When Zr$_{4}$Bi$_{3}$AsSe$_{4}$ (space group Cm, monoclinic) is calculated with PET-OMAD-S (machine-learned potential), the transverse speed of sound in a polycrystal is 1.934 km/s and the elastic Debye temperature is 226.5 K.

We ran DFT (PBEsol) on Y2SeS2 (space group C2/c) and found that its transverse speed of sound in a polycrystal is 2.744 km/s and its elastic Debye temperature is 305.6 K.

When Cs$_{3}$Rb$_{3}$Au$_{4}$I$_{2}$ (space group C2/m, monoclinic) is calculated with DFT (PBEsol), the transverse speed of sound in a polycrystal is 0.952 km/s and the elastic Debye temperature is 88.29 K.

We ran DFT (PBEsol) on sodium tribromide (space group P$\bar{1}$, triclinic) (remark: doubtful: it relaxed to a cell whose proportions differ from the given one's by over 8%) and found that its transverse speed of sound in a polycrystal is 1.186 km/s and its elastic Debye temperature is 122.4 K.

When In$_{6}$AlAsSb$_{6}$ (space group Imm2, orthorhombic) is calculated with DFT (PBEsol), the transverse speed of sound in a polycrystal is 2.007 km/s and the elastic Debye temperature is 208.3 K.

We ran DFT-LDA on TaMoAs$_{2}$ (space group Imm2, orthorhombic) and found that its transverse speed of sound in a polycrystal is 3.132 km/s and its elastic Debye temperature is 411.1 K.

When LaZnGa (space group Imm2) is calculated with DFT (PBEsol), the transverse speed of sound in a polycrystal is 2.463 km/s and the elastic Debye temperature is 291.4 K.

When Sc$_{3}$NiIn$_{2}$ (space group P4/mmm, tetragonal) is calculated with DFT (PBEsol), the transverse speed of sound in a polycrystal is 2.721 km/s and the elastic Debye temperature is 335.3 K.

We ran MACE-MPA-0 (machine-learned potential) on BaSr3CaTe5 (space group Cm) and found that its transverse speed of sound in a polycrystal is 2.140 km/s and its elastic Debye temperature is 209.9 K.

We ran HSE06 hybrid DFT on Al$_{3}$P$_{2}$As (space group I$\bar{4}$m2, tetragonal) and found that its transverse speed of sound in a polycrystal is 4.160 km/s and its elastic Debye temperature is 497.2 K.

In the lab, PbF2 (cubic, Fm-3m) shows a Debye temperature of 219 K. In the lab, PbF2 (fluorite, Fm-3m) shows a transverse speed of sound of 1.72 km/s (polycrystal). We ran r2SCAN meta-GGA on α-lead(II) fluoride and found that its transverse speed of sound in a polycrystal is 1.424 km/s and its elastic Debye temperature is 189.8 K.

We ran DFT (PBEsol) on ZrRhNiCu (space group Pmmm) and found that its transverse speed of sound in a polycrystal is 2.967 km/s and its elastic Debye temperature is 412.2 K.